First-principles data

We ran SevenNet-0 (machine-learned potential) on PbSi3C4 (R3m) and found that its Voigt–Reuss–Hill shear modulus is 62.26 GPa, its Young's modulus (Voigt–Reuss–Hill average) is 164.8 GPa, its single-crystal elastic constant C11 is 381.2 GPa, its single-crystal elastic constant C12 is 210.4 GPa, its single-crystal elastic constant C13 is 43.12 GPa and its single-crystal elastic constant C33 is 196.7 GPa.